At the r2SCAN shifted to the HSE06 gap level, monoclinic lanthanum pentaphosphide in P2₁/m shows a computed onset above band gap of 0.31 eV, an onset of direct absorption at 10 per μm of 2.03 eV, a direct absorption at 589 nm of 11 per μm and an efficiency of an ideal solar cell 0.5 μm thick by direct absorption of 14.3 %.

According to r²SCAN, HfZrRh2Sb2 in Pm has a nearest neighbours (Rh–Sb) of 2.70 Å, a nearest neighbours (Hf–Rh) of 2.71 Å and a nearest neighbours (Zr–Rh) of 2.72 Å.

At the r2SCAN+rVV10 shifted to the HSE06 gap level, trigonal palladium thiophosphate in P3̄m1 shows an onset of direct absorption at 1 per μm of 2.80 eV, a computed onset above band gap of 0.20 eV, an onset of direct absorption at 10 per μm of 3.11 eV, a direct absorption at 589 nm of 0.00 per μm and an efficiency of an ideal solar cell 0.5 μm thick by direct absorption of 6.4 %.

At the r²SCAN level, SrIrF6 in P-1 shows an elastic constant (C11) of 93.7 GPa, an elastic constant (C12) of 36.4 GPa, an elastic constant (C13) of 37.1 GPa, an elastic constant (C22) of 78.4 GPa, an elastic constant (C23) of 38.2 GPa and an elastic constant (C33) of 83.9 GPa.

At the r²SCAN level, monoclinic Ag₂NiY₈ in C2/m shows an elastic constant (C46) of 5.0 GPa.

At the r²SCAN level, tetragonal MoNb₅ in P4/mmm (remark: metallic, and in good metals electrons carry most of the heat) shows an electronic thermal conductivity by Wiedemann Franz at 300 K of 43 W/(m K), a bulk over shear modulus of 5.03, a longitudinal sound speed of 5.19 km/s, a transverse sound speed of 2.06 km/s, a mean sound speed of 2.33 km/s, a Debye temperature of 267 K and a minimum lattice thermal conductivity of 0.77 W/(m K).

According to r²SCAN, tetragonal AlPd₆Mn in P4/mmm has a colour CIELAB (L*) of 82, a colour CIELAB (a*) of -3, a colour CIELAB (b*) of -2 and a colour CIELAB (C*) of 4.

According to r2SCAN+rVV10, BaGaAlS4 in P4/nbm has a shear modulus of 21.2 GPa, a Young's modulus of 53.5 GPa, a Poisson ratio of 0.26, a density of 3.38 g/cm³, a hydrostatic bulk modulus of 36.5 GPa and a universal anisotropy index of 0.56.